Calculated properties

Calculations on orthorhombic FeS$_{2}$ (uniaxial strain ∥ [001]: +0.8%) with PBE0 yield a calculated minimum vertical band gap of 3.409 eV.